DFT results

With r2SCAN meta-GGA, we obtain for a (031) slab of YPdGe (space group Imm2) a surface energy of 1.2 J/m².
Calculations on C in an interstitial position (C$_\text{i}$) in half-Heusler NiZnSb with r2SCAN meta-GGA (remark: sensitive to the k-mesh) yield a binding energy of one added C atom of -3.76 eV.
Calculations on Pd$_3$Pt$_4$Zn (space group C2/m) with r2SCAN meta-GGA yield a bulk modulus of 221 GPa.
With r2SCAN meta-GGA, we obtain for NaYO$_2$ (space group R$\bar{3}$m) a formation energy of -3.0 eV per atom.